Simulation summary

1. PtSnS4 (space group #164), (10-16) facet: r2SCAN+rVV10 surface energy per unit area 0.6 J m⁻²
2. Ca2Sn5Te8 (space group P4/mmm), (100) surface: r²SCAN (remark: perhaps lowered by a distortion) surface energy per unit area 0.2 J m⁻²
3. CaAgAsO4 (space group Pnma), (130) surface: r²SCAN surface energy per unit area 0.6 J m⁻²
4. Sc2InSe (space group P63/mmc), (10-10) surface: r²SCAN surface energy per unit area 0.7 J m⁻²
5. potassium trithiostannate (K2SnS3) (space group #62), (100) facet: r²SCAN surface energy per unit area 0.3 J m⁻²
6. PbTi3O7 (space group #15), (20-1) facet: r²SCAN surface energy per unit area 0.8 J m⁻²
7. Cs6Pb5InBr18 (space group #2), (210) facet: r2SCAN+rVV10 surface energy per unit area 0.2 J m⁻²
8. TiRu7O16 (space group #71), (100) facet: r²SCAN surface energy per unit area 1.1 J m⁻²
9. GdAl23Si6O48 (space group #6), (001) facet: r²SCAN surface energy per unit area 0.8 J m⁻²
10. orthorhombic GeS (space group Pnma), (001) surface: r²SCAN surface energy per unit area 0.2 J m⁻²
11. Zr3AlGe2Si3 (space group Fdd2), (310) surface: r²SCAN surface energy per unit area 1.4 J m⁻²
12. CeThO4 (space group #166), (01-12) facet: r2SCAN+rVV10 surface energy per unit area 1.1 J m⁻²
13. AcOsGe3 (space group Pm-3n), (210) surface: r²SCAN (remark: perhaps lowered by a distortion) surface energy per unit area 1.0 J m⁻²
14. HgZn3Se3S (space group #8), (20-1) facet: r2SCAN+rVV10 surface energy per unit area 0.5 J m⁻²
15. Ti4GeSi3 (space group #11), (100) facet: r²SCAN surface energy per unit area 1.8 J m⁻²
16. As2O5 (space group C2/c), (110) surface: r2SCAN+rVV10 surface energy per unit area 0.5 J m⁻²
17. SrCeGd11Cu3O24 (space group #1), (01-1) facet: r²SCAN surface energy per unit area 0.9 J m⁻²
18. InBAs2 (space group #122), (110) facet: r2SCAN+rVV10 surface energy per unit area 0.9 J m⁻²
19. W35C37 (space group #187), (0001) facet: r²SCAN surface energy per unit area 2.7 J m⁻²
20. Na2HfO3 (space group C2/m), (001) surface: r²SCAN surface energy per unit area 1.1 J m⁻²
21. LiBeSb (space group #186), (0001) facet: r2SCAN+rVV10 surface energy per unit area 0.7 J m⁻²
22. YFe2Si2 (space group #139), (001) facet: r²SCAN surface energy per unit area 2.0 J m⁻²
23. strontium sulfate (SrSO4) (space group #63), (010) facet: r²SCAN surface energy per unit area 0.4 J m⁻²
24. Cs2MgTiO4 (space group Pca21), (101) surface: r2SCAN+rVV10 surface energy per unit area 0.7 J m⁻²